Calculated properties

CdZn4TeSe4 [Imm2]; r2SCAN; binding energy of a hydrogen-like donor: 16.0 meV; orbital radius of a hydrogen-like donor: 44.4 Å; static permittivity that screens a point charge: 10.1
(010)-oriented TmAgW2O8 surface [P2/c]; r2SCAN (remark: 4f levels left out); semilocal electron affinity: 3.97 eV; semilocal ionisation energy: 6.23 eV
scheelite-type yttrium orthovanadate; r2SCAN; shear modulus: 64 GPa; Young's modulus: 170 GPa [observed: YVO4 (I41/amd): Young's modulus = 133 GPa]
Hf2TcRh [P4/mmm]; r2SCAN; shear modulus: 87 GPa; Young's modulus: 227 GPa